{"compound": "CaCu3Ga2Ru2O12", "space_group": "C2/m", "method": "DFT (r2SCAN)", "formation energy [eV atom⁻¹]": -1.49}
{"compound": "KLaTi2O6", "space_group": "No. 121", "method": "DD-r2SCANH with spin-orbit coupling", "computed bandgap energy [eV]": 3.76}
{"compound": "Gd2HgO4", "space_group": "No. 164", "method": "DFT (r2SCAN)", "formation energy [eV atom⁻¹]": -2.81}
{"compound": "Cs4HfSe4", "space_group": "No. 215", "system": "no spin", "method": "DFT-PBE", "ρ [g/cm3]": 4.27, "E_coh [eV atom⁻¹]": 3.46}
{"compound": "KCdBr3", "space_group": "No. 148", "method": "hybrid DFT (HSE06)", "computed bandgap energy [eV]": 4.32}
{"compound": "EuIr2As2", "space_group": "No. 139", "method": "DFT-PBE", "computed bandgap energy [eV]": 0.00}
{"compound": "CsCaCl3", "space_group": "P63/mmc", "measured": "CsCaCl3 (Pm-3m): density = 2.9 g/cm³", "method": "DFT (r2SCAN)", "ρ [g/cm3]": 2.81, "E_hull (compound itself excluded from the hull) [meV atom⁻¹]": 55, "E_coh [eV atom⁻¹]": 3.90}
{"compound": "Mn2FeSb2", "space_group": "Ibam", "method": "DFT (r2SCAN)", "formation energy [eV atom⁻¹]": -0.09}
{"compound": "La4Co3O10", "space_group": "I4/mmm", "method": "DFT-PBE", "ρ [g/cm3]": 7.22, "E_hull (compound itself excluded from the hull) [meV atom⁻¹]": 64, "E_coh [eV atom⁻¹]": 6.09, "density of states at the Fermi energy [per eV per atom]": 0.59}
{"compound": "W4CrGaB2", "space_group": "No. 140", "method": "DFT (r2SCAN)", "maximum local moment m_max [Bohr magnetons]": 1.33, "spontaneous magnetization [T]": 0.00, "magnitude of the spin polarisation P at the Fermi energy [%]": 0.0, "energy of the lowest non-ferromagnetic order relative to the ferromagnetic state [meV per magnetic atom]": -27}
{"compound": "K4CuHgO4", "space_group": "No. 74", "method": "r2SCAN+rVV10", "volume per atom [Å^3/atom]": 22.9}
{"compound": "VClF3", "space_group": "No. 41", "method": "r2SCAN+rVV10", "formation energy [eV atom⁻¹]": -2.70}
{"compound": "CsCaP", "space_group": "No. 129", "method": "r2SCAN+rVV10", "volume per atom [Å^3/atom]": 34.1}
{"compound": "half-Heusler MnIrSb", "measured": "saturation moment per atom = 1.27 μB (C1_b half-Heusler)", "method": "DFT (r2SCAN)", "remark": "the magnetic order is undecided", "maximum local moment m_max [Bohr magnetons]": 3.80, "spontaneous magnetization [T]": 0.70, "magnitude of the spin polarisation P at the Fermi energy [%]": 17, "energy of the lowest non-ferromagnetic order relative to the ferromagnetic state [meV per magnetic atom]": 1}
{"compound": "RbKNb2O6", "space_group": "No. 6", "method": "r2SCANh", "formation energy [eV atom⁻¹]": -2.74}
{"compound": "VSe2I2", "space_group": "No. 12", "method": "r2SCAN+rVV10", "formation energy [eV atom⁻¹]": -0.51}
{"compound": "CrVO4-type titanium(III) phosphate", "method": "hybrid DFT (HSE06)", "computed bandgap energy [eV]": 3.25}
{"compound": "Tl2PtSe2", "space_group": "No. 55", "method": "DFT (r2SCAN)", "volume per atom [Å^3/atom]": 26.5}
{"compound": "Mn3Fe3W2O12", "space_group": "P1", "method": "r2SCAN+U", "formation energy [eV atom⁻¹]": -1.95}
{"compound": "SrSc2ThO6", "space_group": "No. 123", "method": "DFT (r2SCAN)", "volume per atom [Å^3/atom]": 13.2}
{"compound": "BaCeAc3O7", "space_group": "R3m", "method": "DFT (r2SCAN)", "formation energy [eV atom⁻¹]": -3.45}
{"compound": "Na2TcO3", "space_group": "C2/m", "system": "no spin", "method": "r2SCAN+rVV10", "volume per atom [Å^3/atom]": 10.6}
{"compound": "LaFeTeO6", "space_group": "P-31c", "method": "r2SCAN+U", "formation energy [eV atom⁻¹]": -2.20}
{"compound": "Sc2NiP2", "space_group": "P63/mmc", "method": "DFT (r2SCAN)", "volume per atom [Å^3/atom]": 16.3}